Simulation summary

When Hg5Te4Se (R3m) is calculated with r2SCAN+rVV10, the density ρ is 7.88 g/cm^3, the formation energy ΔE_cp relative to the most competing phases is 14 meV/atom, the cohesive energy per atom is 1.81 eV/atom and the DOS at the Fermi level is 0.01 per eV per atom.
When the (001) surface plane of TlNbI3Br2Cl (Cc) is calculated with r2SCAN+rVV10, the γ_surf is 0.20 J/m^2.
We ran r²SCAN on Ag2BeSiO4 (C2221) and found that its V/N is 11.3 Å³ per atom.
When K2In2BiSb (P4/nmm) (wavelength: 1550, thickness: 10) is calculated with PBEsol, for the best-conducting or the mean polarisation (remark: above a zero of ε1 at 1.02 eV that is too damped to count), the energy ħω_pl of the lowest plasma resonance (highest-conductivity or mean polarisation) is 9.83 eV.
We ran r²SCAN on 2H-Au and found that its density ρ is 18.62 g/cm^3, its formation energy ΔE_cp relative to the most competing phases is 4 meV/atom, its cohesive energy per atom is 3.42 eV/atom and its DOS at the Fermi level is 0.28 per eV per atom. In the lab, Au (Fm-3m) shows a cohesive energy of 3.81 eV per atom (heat of sublimation). In the lab, Au (native gold, Fm-3m) shows a density of 19.3 g/cm³.
We ran r²SCAN on Tl2RuO4 (Pnma) and found that its density ρ is 7.08 g/cm^3, its formation energy ΔE_cp relative to the most competing phases is 86 meV/atom and its cohesive energy per atom is 4.01 eV/atom.
When CaV2O6 (C2/c) is calculated with r2SCAN+U, the G-modulus is 19 GPa and the modulus of elasticity in tension is 49 GPa.
We ran AMSET without the carriers' screening of phonons (r2SCAN's bands fitted to HSE06's, with spin-orbit coupling) on vysotskite (PdS) (temperature: 600, bands: hse06, carriers: electrons, doping: 19) and found that its fraction of electron scattering due to polar phonons in the pure crystal at 600 K is 86 %, its inverse electron lifetime due to polar phonons in the impurity-free crystal at 600 K is 9.4 per ps, its electrical conductivity σ calculated with AMSET for 10¹⁹ cm⁻³ electron doping at 600 K is 358 S/cm and its AMSET thermopower at n = 10¹⁹ cm⁻³ and T = 600 K is -317 uV/K.
We ran r²SCAN on NaAgAl3Si (P4/nmm) (spin-orbit: if heavy) and found that its 300 K resistivity of 8-nm-wide square nanowires from r2SCAN, corrected for spin-orbit interaction where applicable is 29.1 uOhm cm.
When La5W2O12 (C2/m) is calculated with r2SCAN+U, the density ρ is 7.13 g/cm^3 and the formation energy ΔE_cp relative to the most competing phases is 29 meV/atom.
We ran r2SCAN+rVV10 on Rb3Cd7TlIn3Sb13 (R3m) and found that its formation enthalpy is -0.24 eV/atom.
We ran r²SCAN on Au2InAlTe4 (I222) and found that its formation enthalpy is -0.35 eV/atom.
We ran r²SCAN on Zr3NbN4 (C2/m) and found that its G-modulus is 151 GPa and its modulus of elasticity in tension is 382 GPa.
When WO2 (P63/mmc) is calculated with r2SCAN+rVV10, the theoretical bandgap energy is 1.19 eV.
We ran r2SCAN+U on MoO3 (P63/mcm) and found that its B_0 is 104 GPa.
We ran r²SCAN on MgZr(BO3)2 (R-3) (temperature: 300) and found that its r2SCAN-BTE phonon thermal conductivity at 300 K, maximised over all directions is 9.74 W m-1 K-1, its isotropic average of the lattice thermal conductivity tensor at 300 K without isotopic disorder (phonon Boltzmann equation, r2SCAN meta-GGA) is 9.34 W m-1 K-1, its four-phonon scattering fraction for heat-carrying modes at 300 K from the Boltzmann transport equation with r2SCAN is 3.8 %, its MFP below which phonons contribute 50% of κ_lat at 300 K (r²SCAN, BTE) is 29.9 nm, its lattice thermal conductivity along the a axis at 300 K from the Boltzmann transport equation with r2SCAN is 9.74 W m-1 K-1 and its r2SCAN lattice thermal conductivity κ_L in the b direction at 300 K from the phonon Boltzmann equation is 9.74 W m-1 K-1.